Calculations on the (11$\bar{2}$0) Sc$_3$Zr surface [P$\bar{6}$m2] (4.9 Å thick film) with GGA-PBEsol yield a calculated VBM–CBM gap of 0.00 eV.
Calculations on ordered W$_{0.25}$Mo$_{0.75}$ [Fm$\bar{3}$m] with optB88-vdW yield a calculated VBM–CBM gap of 0.00 eV.